DFT results

Sr2GaAlSe5 (Cmc21, no. 36), aluminum-site magnesium by r²SCAN+rVV10 with HSE06 band edges (remark: further charges may be stable) => zero phonon line (electron capture at charge 0) 1.88 eV, relaxation energy (electron capture at charge 0) 0.71 eV, mean phonon energy (electron capture at charge 0) 23 meV, lower bound on the Huang Rhys factor (electron capture at charge 0) 30.8, classical barrier to nonradiative capture (electron capture at charge 0) 0.49 eV, emission peak if radiative (electron capture at charge 0) 1.17 eV
Ti3SiN (Cmcm, no. 63), (130) face, Si termination above Ti by r²SCAN => work function 4.05 eV
Si3C (P-4m2, no. 115), (100) face, half a plane of SiC termination above 2 Si by r²SCAN => surface energy 1.41 J/m2
Ni2AlO4 (Fd-3m, no. 227), (100) face, half a plane of Al termination above Ni2O4 by r²SCAN => surface energy 1.20 J/m2
ZrP2S7 (Fddd, no. 70), neutral phosphorus monovacancy, P-rich by r²SCAN+rVV10 => defect formation energy 2.79 eV
Pr11Ni4In9 (Cmmm), (110) surface, ending in Pr over PrIn and, on the other side, ending in PrIn over PrIn and In by r²SCAN => mean surface energy 0.93 J/m², mean tensile surface stress averaged over directions 0.8 N/m
Ba2MgC6O6N6 (R-3, no. 148), nitrogen monovacancy by r²SCAN with HSE06 band edges (remark: further charges may be stable) => transition level above valence band (+1/0) 3.02 eV, transition level below conduction band (+1/0) 2.68 eV, transition level above valence band (0/-1) 4.09 eV, transition level below conduction band (0/-1) 1.61 eV
ordered In0.5Ga1.5O3 (P-1, no. 2), (010) face, O termination above InGaO3 by r²SCAN => outer atoms move out from slab middle (O) -0.08 Å